| formula | case | functional | remark | result |
|---|---|---|---|---|
| thermal NiSi2 ALD on Si-terminated NiSi2(111) with the β-diketonate precursor Ni(acac)2 pulsed before the co-reactant SiH2I2 | doses: 10 Pa for 2 s then 100 Pa for 10 s, with 5 s purges, acac: acetylacetonate | a mean-field microkinetic model on RPBE//rev-vdW-DF2 (worse than guessing on published processes) | this model missed its lab check; the model has no sink for the precursor's carbon, so any that stays limits growth; saturation is unsure, as dense layers rebuild the surface; no growth of NiSi2; that may be false, as this functional puts deposition too far uphill | net Ni growth per cycle (100 °C) 0.00 atoms/nm²; net Si growth per cycle (100 °C) 0.00 atoms/nm²; net Ni growth per cycle (200 °C) 0.00 atoms/nm²; net Si growth per cycle (200 °C) 0.00 atoms/nm²; net Ni growth per cycle (300 °C) 0.00 atoms/nm²; net Si growth per cycle (300 °C) 0.00 atoms/nm² |
| polar orthorhombic Hf0.5Zr0.5O2 with Ti substituting for 12.5% of the cations | fully relaxed at zero stress, one Hf14Zr14Ti4O64 special quasirandom structure, uniform switching path that exchanges the polar and spacer layers | DFT-r2SCAN | not checked against measurements; another path to the same state is lower | switching barrier 29.5 meV per formula unit |
| tetragonal (P42/nmc) Hf0.75Zr0.25O2:La with La at a cation-site fraction of 12.5% and compensating V_O at an O-site fraction of 3.12% | zero external stress, random alloy modelled by one Hf21Zr7La4O62 SQS | DFT-HSE06 | not checked against measurements; the tetragonal cell is distorted, and is tetragonal only on average; nearer to cubic than to tetragonal | mean optical permittivity 4.45 |
| an adlayer of NH3 on Co(0001) | 0.85 nm² cell | rev-vdW-DF2 | - | work function (1.2 per nm²) 4.18 eV; mean Bader charge per adsorbate (1.2 per nm²) 0.10 e; work function (2.4 per nm²) 3.43 eV; mean Bader charge per adsorbate (2.4 per nm²) 0.07 e; work function (3.5 per nm²) 2.92 eV; mean Bader charge per adsorbate (3.5 per nm²) 0.04 e |
| TaF5 adsorbed on amorphous SiO2 with 4.1 OH per nm² | coverage 0.69 per nm², intact | r2SCAN+rVV10 | this method missed its lab check; one small patch, and a learned potential made the glass; counts from the monomer, though the vapour can be largely dimers; the surface is metastable, as it has a lower form | adsorption energy (negative if bound) -1.42 eV |
| thermal ALD cycle [RhCl(PF3)2]2/purge/N2H4/purge for Rh growth on Rh(211) | doses: 10 Pa for 2 s then 100 Pa for 10 s, with 5 s purges | a mean-field microkinetic model on r2SCAN+rVV10//rev-vdW-DF2 (worse than guessing on published processes) | this model missed its lab check; every site acts as a step edge in the model; the slab's lower magnetic state isn't used | highest temperature of the ALD window (scanned from 50 to 400 °C) 400 °C |
| nitrided SiO2 layer on the basal faces of 4H-SiC | interstitial H (charge -1; 7.1 Å into the 4H-SiC from the interface at the C face (000-1) of 4H-SiC; nearest its centre are H at 0.0 Å, Si at 1.8 Å and Si at 1.8 Å) in a stack | PBEsol on HSE06 geometries | atoms' shifts narrowly missed their lab check; one small model of the interface | initial-state Si 2p binding-energy shift caused by the defect (mean over 4 atoms 1.8 Å from the defect's centre) -0.44 eV; initial-state C 1s binding-energy shift caused by the defect (mean over 5 atoms 2.2 Å from the defect's centre, the lower in value of 2 sorts there) -0.56 eV; initial-state C 1s binding-energy shift caused by the defect (one atom 2.2 Å from the defect's centre, the higher in value of 2 sorts there) -0.52 eV; initial-state Si 2p binding-energy shift caused by the defect (mean over 6 atoms 3.6 Å from the defect's centre) -0.38 eV |
| (OH + H)/Si(100)-(2×1) (one pair per dimer, all OH on one side of the row) | F atom (bonded to Si of the surface; one of 2 alike) of reacted F2 (split into 2 × F (on Si)), areal coverage of 0.85 per square nanometer | r2SCAN ΔSCF on r2SCAN+rVV10 geometries | other products may be lower | core-level F 1s binding energy (from the vacuum level of the adsorbate-free surface, calibrated to one measured line) 690.06 eV |
| gaseous Cd(C8H20N2)(hfac)2 (C8H20N2 has SMILES CCN(C)CCN(C)CC) | from the crystal with space group P21/c, 4 formula units per primitive cell, an ordered model of a disordered crystal | rev-vdW-DF2 | - | dipole moment 7.64 D; mean Cd-O bond length 2.302 Å; mean Cd-N bond length 2.412 Å |
| dissociation of adsorbed CpH into adsorbed Cp and H on Hf/N-terminated HfN(100) | - | harmonic transition-state theory on optB88-vdW//rev-vdW-DF2 | the same calculation in rev-vdW-DF2 missed its lab check on barriers; the program warned about an electronic state | log10 of the forward rate constant in s⁻¹ (200 °C) 6.2; log10 of the forward rate constant in s⁻¹ (300 °C) 7.5; log10 of the forward rate constant in s⁻¹ (400 °C) 8.5; log10 of the backward rate constant in s⁻¹ (300 °C, per site at unit coverages) -0.4; log10 of the reaction probability per collision from the gas (300 °C) 0.0 |
| amorphous InGaZnO4 | In atom (with a share of the trapped electrons; neighbours O at 2.10, 2.16, 2.25 and 2.26 Å; nearest metal Ga at 2.63 Å; 1.86 Å from the defect) at an O vacancy (charge 0; the missing O was bonded to 2 In and 1 Ga; nearest metals Ga at 1.7 Å, In at 1.9 Å, In at 2.7 Å, In at 3.5 Å and In at 3.6 Å) | DFT-r2SCAN | such values missed their lab check, which had only other elements; a learned potential made the glass | quadrupole coupling C_Q of ¹¹⁵In -240 MHz; field-gradient asymmetry η 0.60 |
| the gas-phase reaction In(OEt)3 + HF → InF(OEt)2 + EtOH | - | ωB97M(2)//PBE0-D3(BJ) | not checked against measurements | reaction enthalpy at 298 K -27.6 kJ/mol |